Simulation summary

HfPtSi [Pnma] by DFT-r2SCAN → first-neighbor distance r(Pt–Si) 2.47 Å, first-neighbor distance r(Hf–Si) 2.73 Å
Ag3 S6 Sc2 Y1 [C2/m, #12] by DFT-r2SCAN → first-neighbor distance r(Ag–S) 2.42 Å, first-neighbor distance r(Sc–S) 2.56 Å, first-neighbor distance r(Y–S) 2.73 Å
Ni2RhTe2 [P21/m] by DFT-r2SCAN → first-neighbor distance r(Ni–Te) 2.50 Å, first-neighbor distance r(Rh–Te) 2.57 Å
Co1 Cr1 O6 Ru1 [P42nm, #102] by r2SCAN+U → first-neighbor distance r(Co–O) 1.87 Å, first-neighbor distance r(Cr–O) 1.89 Å, first-neighbor distance r(Ru–O) 1.89 Å
magnesium dinitrate (Mg(NO3)2) [P-3m1, #164] by r2SCAN+rVV10 → first-neighbor distance r(N–O) 1.24 Å, first-neighbor distance r(Mg–O) 2.04 Å
Rh6 U1 Zr1 [P4/mmm, #123] by DFT-r2SCAN → shortest Rh–Rh distance 2.75 Å, first-neighbor distance r(U–Rh) 2.77 Å, first-neighbor distance r(Zr–Rh) 2.79 Å
Br6 Cs2 Eu1 Na1 [Fm-3m, #225] by r2SCAN+rVV10 → first-neighbor distance r(Eu–Br) 2.82 Å, first-neighbor distance r(Na–Br) 2.83 Å, first-neighbor distance r(Cs–Br) 4.00 Å
Cl2 Te2 Th1 [C2/m, #12] by r2SCAN+rVV10 → first-neighbor distance r(Th–Cl) 2.77 Å, shortest Te–Te distance 2.87 Å
Br8 Pa1 Sr1 Tl2 [P2/m, #10] by r2SCAN+rVV10 → first-neighbor distance r(Pa–Br) 2.75 Å, first-neighbor distance r(Sr–Br) 2.97 Å, first-neighbor distance r(Tl–Br) 3.10 Å
Rh2Cm2O7 [Fd-3m, #227] by DFT-r2SCAN → first-neighbor distance r(Rh–O) 2.01 Å, d_NN(Cm–O) 2.23 Å
Ca2 Ga3 Pt2 Sn1 [Cm, #8] by DFT-r2SCAN → first-neighbor distance r(Pt–Ga) 2.60 Å, first-neighbor distance r(Pt–Sn) 2.72 Å, first-neighbor distance r(Ca–Pt) 2.91 Å
tantalum(V) fluoride (TaF5) [C2/c, #15] by r2SCAN+rVV10 → first-neighbor distance r(Ta–F) 1.87 Å